Computed values

Cu5Bi2B4O14 [P-1, #2]
functional: r2SCAN+U
magnetic moment: 0.04 μ_B/atom

VPbNaF6 [P-31c, #163]
functional: r2SCAN+U
saturation magnetic polarisation Js: 0.17 T

In2GeF6 [P-3m1, #164]
functional: r2SCAN shifted to the HSE06 gap
refractive index at 589 nm (E ⊥ c): 1.87
refractive index along the c axis at 589 nm: 1.84

Nowotny phase Nb5Si3N
functional: r2SCAN
shear modulus: 129 GPa
Young modulus: 323 GPa
Poisson's ratio: 0.25
crystallographic density Dx: 7.14 g/cc
inverse volume compressibility: 216 GPa
universal anisotropy index A^U: 0.04

Al3AuRu2 [P4/mmm, #123]
functional: r2SCAN
shear modulus: 102 GPa
Young modulus: 259 GPa
Poisson's ratio: 0.27
crystallographic density Dx: 9.47 g/cc
inverse volume compressibility: 192 GPa
universal anisotropy index A^U: 0.07

Zn3NbHf4 [P4/mmm, #123]
functional: r2SCAN
average Bader volume per Hf atom: 17.1 Å3
average Bader volume per Nb atom: 21.3 Å3
average Bader volume per Zn atom: 19.2 Å3

CrMgF6 [R-3, #148]
functional: r2SCAN+U
principal component of the electric field gradient at the magnesium site: -0.107 ×10²¹ V/m²
asymmetry parameter of the electric field gradient at Mg: 0.00
magnitude of e²qQ/h at the Mg site: 0.515 MHz
position of the highest-frequency peak in the magnesium NQR spectrum: 0.155 MHz
principal component of the electric field gradient at the chromium site: 10.5 ×10²¹ V/m²
asymmetry parameter of the electric field gradient at Cr: 0.00

C12H10CoN4O6V2 [P-1, #2]
functional: r2SCAN+rVV10
stiffness coefficient c44: 14.5 GPa
stiffness coefficient c55: 28.6 GPa
stiffness coefficient c66: 10.5 GPa
stiffness coefficient c14: -8.3 GPa
stiffness coefficient c15: 11.4 GPa
stiffness coefficient c16: -1.8 GPa

C18H10Cd2N4O12 [C2/m]
functional: r2SCAN+rVV10
remark: elastically unstable
stiffness coefficient c11: 38.6 GPa
stiffness coefficient c12: 7.7 GPa
stiffness coefficient c13: 13.6 GPa
stiffness coefficient c22: 99.8 GPa
stiffness coefficient c23: 43.8 GPa
stiffness coefficient c33: 85.4 GPa

RhFeCa2O6 [P-1, #2]
functional: r2SCAN+U
NN Rh–O separation: 1.94 Å
NN Fe–O separation: 1.97 Å
NN Ca–O separation: 2.29 Å

Ru2CdO6 [P-31m, #162]
functional: r2SCAN
NN Ru–O separation: 1.94 Å
NN Cd–O separation: 2.31 Å

In3Sr [P63/mmc, #194]
functional: r2SCAN
imaginary part of the dielectric constant due to interband transitions at 0.5 eV: 62
imaginary part of the dielectric constant due to interband transitions at 0.75 eV: 49
imaginary part of the dielectric constant due to interband transitions at 1 eV: 45
imaginary part of the dielectric constant due to interband transitions at 1.25 eV: 39
imaginary part of the dielectric constant due to interband transitions at 1.5 eV: 36
imaginary part of the dielectric constant due to interband transitions at 2 eV: 17

Cs4ZnGe2O7 [P-1]
functional: r2SCAN
number of electrons in occupied 4p states per Ge atom: 1.0
germanium 4p band centre (filled states only, valence band top at zero): -3.84 eV
number of electrons in occupied 2p states per O atom: 5.2
oxygen 2p band centre (filled states only, valence band top at zero): -2.06 eV

Au2Ca5Sb [I4/mcm, #140]
functional: r2SCAN
average Bader volume per Ca atom: 17.1 Å3
average Bader volume per Au atom: 43.2 Å3
average Bader volume per Sb atom: 59.2 Å3

Pt9MnLa2 [P4/mmm, #123]
functional: r2SCAN+SOC
magnetocrystalline anisotropy K: 0.83 MJ/m³
magnetocrystalline anisotropy (MCA): 1.1 meV per magnetic atom

ZnV2O10P2 [Fdd2, #43]
functional: r2SCAN+U shifted to the HSE06 gap
direct absorption onset at α = 1 μm⁻¹: 3.23 eV
calculated blueshift of the absorption onset from the bandgap: 0.09 eV
direct absorption onset at α = 10 μm⁻¹: 4.71 eV
optical absorption coefficient for vertical transitions at a wavelength of 589 nm: 0.00 per μm
photovoltaic efficiency limit of a 0.5 μm film from direct optical transitions: 2.5 %

Al3MnV12 [Pmmm, #47]
functional: r2SCAN
Drude plasma energy ħΩ_p: 2.18 eV
root mean square (RMS) electron velocity on the Fermi surface: 1.76 ×10⁵ m/s
ρλ: 20.4 ×10⁻¹⁶ Ω m²
ωp,min: 1.93 eV
largest intraband plasma frequency: 2.32 eV
ρλ product along the best axis: 18.0 ×10⁻¹⁶ Ω m²

NbBi2AgO6 [P21/c, #14]
functional: r2SCAN
NN Nb–O separation: 1.95 Å
NN Bi–O separation: 2.08 Å
NN Ag–O separation: 2.20 Å

MoTa2Si6 [C222, #21]
functional: r2SCAN
calculated E_gap: 0.00 eV

CuAg9 [Cmmm]
functional: r2SCAN
Drude plasma energy ħΩ_p: 8.73 eV
root mean square (RMS) electron velocity on the Fermi surface: 13.7 ×10⁵ m/s
ρλ: 9.09 ×10⁻¹⁶ Ω m²
ωp,min: 8.59 eV
largest intraband plasma frequency: 8.90 eV
ρλ product along the best axis: 8.92 ×10⁻¹⁶ Ω m²

NiPbNa2Cl6 [R3, #146]
functional: r2SCAN+U+rVV10 shifted to the HSE06 gap
static index of refraction (electronic only): 1.86
ion-clamped dielectric constant: 3.44
refractive index n (λ = 589 nm): 1.90
optical anisotropy Δn in the long-wavelength limit: 0.003
birefringence at a wavelength of 589 nm: 0.001
Abbe coefficient: 23

AgSb2 [P-3m1]
functional: r2SCAN+rVV10
optical absorption per unit volume of a small spherical particle in water between 400 and 700 nm: 6.6 μm²/μm³
optical absorption per unit volume of a small spherical particle in water between 700 and 1350 nm: 3.5 μm²/μm³

BaAgSn2S4 [Cmcm]
functional: HSE06
calculated energy gap including spin-orbit interaction: 0.00 eV

ordered Ag2Ga2.5Al0.5 [P2/m, #10]
functional: r2SCAN
optical absorption per unit volume of a small spherical particle in water between 400 and 700 nm: 8.2 μm²/μm³
optical absorption per unit volume of a small spherical particle in water between 700 and 1350 nm: 2.0 μm²/μm³